r²SCAN predicts that the La-Zn compound La6Zn7 (space group R-3m) has a width of hyperbolic range of 0.00 eV and a mean interband ε2 from 800 to 2500 nm of 61. r²SCAN gives Ca2ScPt3Si4 (space group P-4m2) a width of hyperbolic range of 0.00 eV and a mean interband ε2 from 800 to 2500 nm of 29. r²SCAN gives Sr2Mg2Ga (space group C2/c) a width of hyperbolic range of 0.00 eV and a mean interband ε2 from 800 to 2500 nm of 37. r²SCAN gives Sc2MoMn (space group P4mm) a width of hyperbolic range of 0.00 eV and a mean interband ε2 from 800 to 2500 nm of 43. r²SCAN gives the nickel tin antimonide Ni6SnSb (space group P4/mmm) a width of hyperbolic range of 0.00 eV and a mean interband ε2 from 800 to 2500 nm of 48. r²SCAN predicts that Ti4NbPt5 (space group P4/mmm) has a width of hyperbolic range of 0.00 eV and a mean interband ε2 from 800 to 2500 nm of 30. r²SCAN gives the Y-Ir-Cu compound YIr3Cu2 (space group P6/mmm) a width of hyperbolic range of 0.00 eV and a mean interband ε2 from 800 to 2500 nm of 62. r²SCAN gives La3Mg3Ga8 (space group Immm) a width of hyperbolic range of 0.00 eV and a mean interband ε2 from 800 to 2500 nm of 43.